First-principles data

With rev-vdW-DF2//r²SCAN+rVV10, we obtain for the reaction Hf(NMe2)2* + 2 Cl* → Hf vacancy + HfCl2(NMe2)2(g) at a top Hf atom (originally bonded to 4 O and 3 Cl) on chlorinated m-HfO2(-111), Cl areal density 9.2 × 10¹⁴ cm⁻² (1.31 nm² slab cell) (remark: not checked against measurements; includes the strain of a crowded layer; may include a rearrangement of the surface) an etch product desorption energy of 1.38 eV.

With DFT-r2SCAN, we obtain for an O atom (neighbours Zn at 1.93 Å (which has 4 O), In at 2.13 Å (5 O), In at 2.13 Å (5 O), Zn at 2.40 Å (6 O); 2.49 Å from the defect) at an O vacancy holding two H (charge +1; as two H on metals; the missing O was bonded to 1 Ga and 3 Zn; nearest metals Zn at 1.8 Å, Zn at 1.9 Å, Zn at 2.6 Å, Ga at 3.1 Å and In at 3.4 Å) in InGaZnO4 (amorphous) (remark: a learned potential made the glass; the structure isn't a minimum in HSE06; this form is never the stable one in HSE06) a ¹⁷O isotropic hyperfine coupling constant of -21.3 MHz, a smallest-magnitude principal component of the oxygen-17 hyperfine interaction of -3.2 MHz, an intermediate-magnitude principal component of the oxygen-17 hyperfine interaction of -3.4 MHz and a ¹⁷O hyperfine principal value (largest in magnitude) of -57.3 MHz.

With r²SCAN+rVV10, we obtain for polar orthorhombic (Pca21) ZrO2 with Gd on 12.5% of the cation sites and Nb on 12.5% of the cation sites (stress-free, one quasi-random Zr24Gd4Nb4O64 cell, uniform polarization reversal with the polar and spacer layers swapping roles) an average anion displacement relative to the cations of 0.560 angstrom and an anion effective charge Z_eff averaged over its displacement of -1.98 e.

With scalar-relativistic MP2, we obtain for an isolated pair of neutral Rh and Pd atoms (lowest electronic state found, relative to the separate atoms) (remark: not checked against measurements) an interaction energy at a separation of 1.1 Å of 124.7 eV, an interaction energy at a separation of 1.2 Å of 78.43 eV, an interaction energy at a separation of 1.3 Å of 48.60 eV, an interaction energy at a separation of 1.4 Å of 29.36 eV and an interaction energy at a separation of 1.6 Å of 9.437 eV.

With r²SCAN+rVV10, we obtain for a surface Si atom (bonded to H and 3 Si; 0.5 Å below the adsorbate-free surface's top heavy atom) beside reacted B2H6 (rearranged) on clean Si(100)-p(2×2) with buckled dimers (θ = 0.85 nm⁻²) (remark: other products may be lower) a bond length d(Si-H) of 1.65 angstrom, a length of the shortest silicon–silicon bond of 2.35 angstrom and a maximum bond distance r_max(Si–Si) of 2.37 angstrom.

With scalar-relativistic Hartree-Fock, we obtain for an isolated pair of neutral Kr and In atoms (lowest electronic state found, head-on collision, by centre-of-mass energy) (remark: not checked against measurements) a r_min(E = 1000 eV) of 0.677 angstrom and a r_min(E = 3000 eV) of 0.4763 angstrom.

Calculations on SiH2F2_ad → SiH2F_ad + F_ad on δ-Ni2Si (100) (Ni-terminated, axes b < a < c) with harmonic transition-state theory on optB88-vdW//rev-vdW-DF2 (remark: the same calculation in rev-vdW-DF2 missed its lab check on barriers; it probably has a faster way to split) yield a log10 of the forward rate coefficient in s⁻¹ at 200 °C of 1.7, a log10 of the forward rate coefficient in s⁻¹ at 300 °C of 3.6, a log10 of the forward rate coefficient in s⁻¹ at 400 °C of 4.9, a lg(k_rev/s⁻¹) at 300 °C, site-normalised, unit coverages of 7.7 and a log10 of the reactive uptake coefficient per gas-surface collision at T = 300 °C of 0.0.

Calculations on a Si atom (bonded to 3 C and Cl) of intact adsorbed SiMe3Cl on clean (-111)-oriented monoclinic ZrO2 surface (θ = 0.75 nm⁻²) with r²SCAN on r²SCAN+rVV10 geometries (remark: at best metastable, as a reacted form is lower) yield a Q_Bader of Si (ground state) of 2.79 e, a Q_Bader of Si (final state, incl. core-hole charge) of 1.85 e and a Bader electrons gained by the adsorbate upon core-hole creation (overestimates the charge transfer) of 0.12.

Calculations on Mg on Hf's site next to interstitial H in HfZrO4 (Pc) (polar orthorhombic phase, Hf and Zr in alternate (001) planes, charge -1, C1 symmetry, atom: the defect's H, with 1 O and 1 Zr as neighbours) with DFT-r2SCAN yield an O–H–Zr bond angle of 70 degrees, a d(H···O) to the closest acceptor that O–H points towards of 2.07 angstrom, a donor–acceptor distance d(O···O) for the closest acceptor faced by O–H of 2.64 angstrom and a θ(O-H...O) to the closest acceptor in front of the O-H bond of 115 degrees.

Calculations on the transition state in the aqueous oxidation of the Ge-H bond of GeH(GeH3)2-H (a cluster model of germanium) by H2O2 with NH3 (3 further explicit waters, etchant at 1 mol/L, its parts already together, one-step oxidation; at this point: Ge-O forms, H-O forms, Ge-H breaks, O-O breaks and H transfer) with B3LYP-D4/C-PCM yield a germanium–hydrogen separation along the bond to the leaving group of 1.654 angstrom, an imag. freq. (abs. value) of 768 cm-1, a Ge···O distance for the bond being formed of 2.870 angstrom and a ∠(incoming group···central atom–leaving group) of 12 degrees.

Calculations on Td-TaIrTe4 (r2SCAN-relaxed structure, a < b < c) with LAK (remark: without dispersion, so weakly bound layers or chains may lie too far apart; its Fermi surface is small, so slight doping could change this greatly) yield a G/A (ballistic) across (001) of 0.00892 ×10¹⁵ S/m², a G/A (ballistic) across (100) of 0.0630 ×10¹⁵ S/m², a G/A (ballistic) across (010) of 0.00741 ×10¹⁵ S/m², a G/A (ballistic) across (110) of 0.0604 ×10¹⁵ S/m², a G/A (ballistic) across (101) of 0.0609 ×10¹⁵ S/m² and a G/A (ballistic) across (011) of 0.00821 ×10¹⁵ S/m².

With ωB97M-V//ωB97X-D3(BJ), we obtain for the gas-phase dissociation In(CH2tBu)Cl2 → InCl2 + CH2tBu (remark: not checked against measurements) a ΔE_diss(0 K) of 2.70 eV.

With DFT-r2SCAN, we obtain for an O atom (bonded to 1 In, 2 Ga and 1 Zn; 3.81 Å from the defect) at an O vacancy (charge 0; the missing O was bonded to 3 In and 1 Ga; nearest metals Ga at 1.7 Å, In at 2.2 Å, In at 2.5 Å, In at 2.6 Å and Zn at 3.1 Å) in amorphous In-Ga-Zn oxide (In:Ga:Zn = 1:3:2) (remark: not checked against measurements; a learned potential made the glass; with the core hole its sign may differ) an initial-state ΔBE(O 1s) vs. the O mean in the defect-free film of -0.34 eV and an initial-state oxygen 1s core-electron binding energy minus that of the same atom without the defect of -0.05 eV.

Calculations on the reaction Ru(cymene)(tmm)(g) + 28 O3(g) → Ru(s) + 14 CO2(g) + 10 H2(g) + 28 O2(g) (cymene: p-cymene, tmm: trimethylenemethane) with optB88-vdW//rev-vdW-DF2 (remark: this method missed its lab check, putting depositions too far uphill) yield an electronic energy of reaction of -93.08 eV, a Gibbs free energy change at 200 °C for gaseous reactants and products each at 1 bar of -109.23 eV, a Gibbs free energy change at 300 °C for gaseous reactants and products each at 1 bar of -112.33 eV and a Gibbs free energy change at 400 °C for gaseous reactants and products each at 1 bar of -115.39 eV.

Calculations on thermal ALD of Ir on Ir(111) from Ir(Me-amd)(CO)2, then H2 (doses: 10 Pa for 2 s then 100 Pa for 10 s, with 5 s purges, Me-amd: N,N'-dimethylacetamidinate) with a mean-field microkinetic model on RPBE//rev-vdW-DF2 (worse than guessing on published processes) (remark: this model missed its lab check; the model has no sink for the precursor's carbon, so any that stays limits growth; no growth of Ir; that may be false, as this functional puts deposition too far uphill; not yet steady) yield a net areal density of Ir atoms added per cycle at 100 °C of 0.0083 atoms/nm².

With RPBE//r²SCAN+rVV10, we obtain for the reaction C6H9* + H2 → hexyne + H* at a full inhibitor layer of 3-hexyne (bound by hexyne → C6H9* + ½ H2; 2.8 per nm²) on bare TiN(100) slab (in-plane cell area 1.78 nm²) (remark: r2SCAN+rVV10 missed its lab check on layers' densities and losses) an ETS − EIS, with the adsorbed state as initial state (IS) of 0.49 eV, a transition-state level, with the zero of energy at the separated reactants of 0.54 eV, an energy change of reaction from isolated reactants to adsorbed products of -0.27 eV, a reaction energy between isolated reactants and isolated products of -1.11 eV and a by-product desorption energy of -0.84 eV.

Calculations on half-Heusler MgAuSn with PBEsol + Boltzmann transport (remark: the same calculation in r2SCAN missed its lab check) yield an electron mean free path λ at 295 K, from the ρλ product and the phonon-limited resistivity of 16.7 nm and an electronic mean free path at 295 K, weighted by contribution to the current of 17.4 nm.

With ωB97M-V//ωB97X-D3(BJ), we obtain for the gas-phase electron-impact dissociative ionization COBr2 + e⁻ → Br⁺ + COBr + 2e⁻ (remark: not checked against measurements) a thermodynamic threshold (T = 0 K) of 13.99 eV.

With ωB97M-V//ωB97X-D3(BJ), we obtain for the gas-phase DEA channel WF5(NCO) + e⁻ → WF5 + NCO⁻ (remark: not checked against measurements) a thermodynamic threshold (T = 0 K) of 0.06 eV.

With rev-vdW-DF2//r²SCAN+rVV10, we obtain for the reaction Mo(MeCp)(CO)2(NO) → O* + C8H7MoNO2* (Mo(MeCp)(CO)2(NO) = dicarbonyl(methylcyclopentadienyl)(nitrosyl)molybdenum) at a full inhibitor layer of acetic acid (bound by AcOH → C2H3O* + O* + ½ H2; 3.9 per nm²), less one molecule per cell, on bare Mo(110) (1.54 nm² cell) (remark: not checked against measurements) an energy change of reaction from isolated reactants to adsorbed products of -5.50 eV.

Calculations on the water-solvated dianion C2H2O2S²⁻ (singlet; ligand, in any protonation state: thioglycolate) with ωB97M-V/SMD//B3LYP-D4 with no outer waters yield an E(HOMO) of -6.967 eV, an E_LUMO (possibly a diffuse state) of 1.146 eV, an implicit solvation energy of -879.8 kJ mol⁻¹ and a dipole moment (origin at the center of mass) of 4.04 D.

With binary-encounter-Bethe (BEB) theory on Hartree-Fock orbitals with an ωB97M-V threshold, we obtain for gaseous Cr(acac)3 (name: tris(acetylacetonato)chromium) (remark: not checked against measurements; its ionization threshold is unsure; Hartree-Fock's electronic state may differ from DFT's) a total electron-impact ionization cross section at 8 eV of 0.0471 Å², a total electron-impact ionization cross section at 10 eV of 1.29 Å², a total electron-impact ionization cross section at 12 eV of 2.56 Å², a total electron-impact ionization cross section at 15 eV of 5.40 Å², a total electron-impact ionization cross section at 20 eV of 13.8 Å² and a total electron-impact ionization cross section at 30 eV of 27.7 Å².

With r²SCAN-D4/SMD//B3LYP-D4, we obtain for aqueous-phase Si–O bond scission via O-attack of NH2OH on the SiO2 model cluster Si(OH)F2-OSiH3 (3 additional explicit H₂O, etchant at 1 mol L⁻¹, associative reaction path) (remark: this method missed its lab check) a relative Gibbs energy of intermediate 3 (adduct, 25 °C, separated reactants = 0) of 41.1 kJ mol⁻¹, a ΔG_TS4 relative to the sum of the isolated reactants (Si-O scission, T = 25 °C) of 44.6 kJ mol⁻¹ and a ΔG of the product complex vs. separated reactants (25 °C) of 1.6 kJ mol⁻¹.

Calculations on an O atom (bonded to 1 In, 1 Ga and 1 Zn; 2.43 Å from the defect) at interstitial H (charge -1; as a hydroxyl; nearest metals Zn at 2.5 Å, Ga at 2.5 Å, In at 2.6 Å, Zn at 2.6 Å and Zn at 2.9 Å) in amorphous oxide with a metal composition of In:Ga:Zn = 1:3:6 with LAK on r²SCAN geometries (remark: such values missed their lab check; a learned potential made the glass; metals trap two of the electrons, and in HSE06 such forms are almost never as stable as charge +1; includes a lasting rearrangement of the glass) yield an oxygen-17 quadrupolar coupling C_Q of 4.26 MHz.